Simulation summary

Co impurity at the Σ17 (410)/[001] symmetric tilt boundary of fcc Cu, substitutional (Cu replaced), solute loading 3.79 atoms per nm² / r²SCAN / minimum Co–Cu separation: 2.58 Å / Bader charge qB of the Co impurity: 0.33 e / grain boundary expansion relative to the clean boundary, measured along the boundary normal: 0.01 Å / local magnetic moment on the Co solute: 1.98 μB